compound	symmetry	theory	mean ε2 over 800–2500 nm (interband only, no Drude term)
tetragonal ZrTe<sub>4</sub> (zirconium telluride)	P4/mcc	r2SCAN+rVV10	11